[DFT-r2SCAN] ScBN₂ (C2/m), under uniaxial strain of +1% in the [100] direction: lattice constant a = 11.26 Å, lattice constant b = 2.698 Å, lattice constant c = 5.453 Å, density = 3.735 g/cm³, mean distance to the nearest neighbour = 1.652 Å, shortest distance from N to its first shell of neighbours = 1.416 Å
[PET-OMat-S (machine-learned potential)] PdHgIn₄ (P4/mmm): formation energy = -0.21 eV/atom
[DFT-r2SCAN] Zn3CuS4 (P-43m), +1% uniaxial strain along [111]: density of states within about 0.2 eV of the Fermi level = 0.622 states/eV per atom, energy relative to the unstrained cell = 0.582 meV/atom, uniaxial stress, positive in tension = 0.978 GPa
[DFT-r2SCAN] Al₂Te₃ (I4₁md), under uniaxial strain of +2.4% in the [110] direction: volume = 36.1 Å³/atom
[DFT-HSE06] WCo₄NiSi₉ (R3m), under uniaxial strain of -3.6% in the [1-100] direction: density of states within about 0.4 eV of the Fermi level = 0.259 states/eV per atom
[MACE-MPA-0 (machine-learned potential)] UNiCu4 (F-43m): longitudinal speed of sound in a polycrystal = 4.285 km/s, transverse speed of sound in a polycrystal = 2.186 km/s, elastic Debye temperature = 300.5 K
[HISS] FePt₂Rh (I-4m2): density of states within about 0.2 eV of the Fermi level = 0.334 states/eV per atom, spin polarisation near the Fermi level = -29.25 %, largest spin moment on one atom = 3.631 μB
[DFT-PBEsol] Hf₂Ir₂Co₂GaAl (P-4m2), (001) plane strained biaxially by -2.4%: density of states within about 0.2 eV of the Fermi level = 0.576 states/eV per atom, spin polarisation near the Fermi level = 14.98 %, largest spin moment on one atom = 0.267 μB, energy relative to the unstrained cell = 8.665 meV/atom, mean in-plane stress, positive in tension = 1.705 GPa
[DFT-r2SCAN] BaCo2Si (P63/mmc) (remark: doubtful): bulk modulus = 80 GPa
[r²SCAN+D3(BJ)] C₆H₈B₂Te₄ (P-1): hole mass (harmonic mean over directions) = 1.422 m_e
[PBEsol+DMFT] MnPd₅ (Amm2), uniaxially strained by +1.5% along [100], zero transverse strain: largest lasting moment of a d shell in the paramagnet = 4.157 μB, largest instantaneous moment of a d shell = 4.229 μB
[DFT (LDA)] InGa₄Al₂N₇ (R3m) (remark: doubtful: it includes the strain energy of another functional's geometry): formation energy = -1.11 eV/atom